{"formula": "A-type Y2O3", "sg": "P-3m1, No. 164", "case": "(0001) slab, 5.9 Å slab", "xc": "HSE06@PBE", "VBM depth below vacuum [eV]": 7.60}